With PBEsol, we obtain for Pt2Mo-type VNi2 (uniaxial [100] strain of +2%) a DOS near EF (about ±0.2 eV) of 0.884 states/eV per atom, a Fermi velocity averaged over the Fermi surface of 3.284 10⁵ m/s, a strain energy per atom of 2.622 meV atom⁻¹ and a uniaxial tensile stress (negative in compression) of 3.371 GPa.